According to DFT-PBEsol, a monoclinic B1 Hf3 Se3(010) slab (P2_1/m, monoclinic) (5.3 Å film) has a WF of 4.2 eV.

According to DFT-r2SCAN, the (001) surface of Mn3CoSi (P213) (6.0 Å film) (remark: doubtful) has a WF of 3.9 eV.